First-principles data

Crystal, Symmetry, System, Theory, Remark, Result
Ti4CN3, #65, -, TPSS, -, density of electronic states g(E) within roughly 0.2 eV on either side of the Fermi level 0.352 states/eV per atom
NiAs-type nickel(II) selenide, -, -, DFT-LDA, -, density of electronic states g(E) within roughly 0.2 eV on either side of the Fermi level 0.654 states/eV per atom
MnGe (manganese monogermanide), #198, -, GGA-PBEsol, doubtful, density of electronic states g(E) within roughly 0.2 eV on either side of the Fermi level 0.652 states/eV per atom
Zr2SiGe, #47, -, PW91, -, density of electronic states g(E) within roughly 0.2 eV on either side of the Fermi level 0.389 states/eV per atom
Mo4TiN5, #166, on the lattice of Zr4TiN5, TPSS, -, density of electronic states g(E) within roughly 0.2 eV on either side of the Fermi level 0.637 states/eV per atom
FeSi (iron monosilicide), #194, started as wurtzite, DFT-LDA, -, density of electronic states g(E) within roughly 0.2 eV on either side of the Fermi level 0.741 states/eV per atom; average band velocity magnitude at EF 2.088 10⁵ m/s; max. atomic spin moment ms 0.000 Bohr magnetons
V2InC, #194, -, LAK, -, density of electronic states g(E) within roughly 0.2 eV on either side of the Fermi level 0.664 states/eV per atom
Pb2HfNbO6, #123, -, GGA-PBE, -, density of electronic states g(E) within roughly 0.2 eV on either side of the Fermi level 0.458 states/eV per atom
Hf2CSi, #166, at 2 GPa, optB88-vdW, -, density of electronic states g(E) within roughly 0.2 eV on either side of the Fermi level 0.352 states/eV per atom
FeCoMnNi, Pmmm, on the lattice of FeCoPtNi, GGA-PBEsol, doubtful, density of electronic states g(E) within roughly 0.2 eV on either side of the Fermi level 1.605 states/eV per atom; spin polarization near EF -19.08 %
CuMg, #221, +0.75% shear strain between [001] and [110], r2SCAN+D3(BJ), -, density of electronic states g(E) within roughly 0.2 eV on either side of the Fermi level 0.273 states/eV per atom; average band velocity magnitude at EF 12.08 10⁵ m/s; elastic strain energy 0.254 meV atom⁻¹; shear stress 0.479 GPa
HfTi3Si4, Pm, -1.2% uniaxial strain along [001], GGA-PBEsol, -, density of electronic states g(E) within roughly 0.2 eV on either side of the Fermi level 0.284 states/eV per atom; elastic strain energy 1.297 meV atom⁻¹; axial stress under uniaxial loading (tensile positive) -2.178 GPa